the gas-phase dissociative electron attachment e⁻ + AlCl(OiPr) → Al(OiPr) + Cl⁻
functional: r²SCAN-D4//ωB97X-D3(BJ)
remark: not checked against measurements
0 K thermochemical limit for the reaction: -0.29 eV

MgO (magnesia) in Fm-3m, Sc_Mg defect
functional: DD-RSH-CAM
shortest Sc–O bond length, q = +1: 2.09 Å
Δr(Sc) from the lattice site, q = +1: 0.01 Å

amorphous SiO2 with 4.1 OH per nm², reaction O-[C5H13O2Si]* + HfCp(NMe2)3 → O-Hf(C5H5)(NMe2)2* + [C5H13O2Si]NMe2 (HfCp(NMe2)3 = (cyclopentadienyl)tris(dimethylamido)hafnium) at a full inhibitor layer of trimethoxy(propyl)silane (bound by Si(nPr)(OMe)3 + H* → SiC5H13O2* + CH4O; 2.8 per nm²), less one molecule per cell,, 1.45 nm² cell, gas at 10 Pa
functional: transition-state theory on r²SCAN+rVV10
remark: not checked against measurements; an unconfirmed saddle; one patch of a glass that a learned potential made; the slab has a lower form; with estimated vibrations
base-10 logarithm of the Arrhenius A factor for reaction from the adsorbed precursor state in s⁻¹ at 250 °C: 10.2
decadic logarithm of the rate coefficient in s⁻¹ for reaction out of the adsorbed state at 250 °C: -15.0

amorphous phase of In-Ga-Zn-O with 1:1:2 cation stoichiometry, O atom (bonded to 1 In and 2 Zn; 3.10 Å from the defect) at an O vacancy holding two H (charge 0; as two H on metals; the missing O was bonded to 2 In and 2 Zn; nearest metals Zn at 1.8 Å, In at 2.2 Å, In at 2.4 Å, Zn at 3.0 Å and Ga at 3.4 Å)
functional: DFT-r2SCAN
remark: not checked against measurements; a learned potential made the glass; with the core hole its sign may differ
initial-state O 1s core-level binding energy shift relative to the O average in the defect-free film: -0.68 eV
initial-state contribution to the O 1s binding energy shift, referenced to the same atom with no defect present: -0.01 eV